Computed values

Crystal	Symmetry	System	Theory	Remark	Density of states N(E) averaged over approximately EF ± 0.4 eV [states/eV per atom]
TaNbSnTe6	Cm	-	BEEF-vdW	-	0.572
Ce4Rh12Si	Im-3m	-	r2SCAN meta-GGA	-	0.926
IrPt	P4/nmm	-	MS-B86bl	doubtful: the average over energy may be far from the value at the Fermi level itself, and can even change the other way	1.126
Ta2WMoN4	P2/m	vanadium-on-Ta substitution (site 2 of 2), substitution level 1/8	GGA-PBEsol	-	0.406